{"formula": "La6SbBr8", "sg": "R-3", "xc": "r2SCAN+rVV10", "E_f [eV atom⁻¹]": -1.83}
{"formula": "tetragonal In2AlSb3 (indium aluminum antimonide)", "sg": "No. 119", "xc": "r²SCAN", "E_f [eV atom⁻¹]": -0.25}
{"formula": "Ge2TeSe", "sg": "R-3m", "xc": "HSE", "E_f [eV atom⁻¹]": -0.08}
{"formula": "Zn3Sn4VP16O48", "sg": "P2", "xc": "r²SCAN", "E_f [eV atom⁻¹]": -2.13}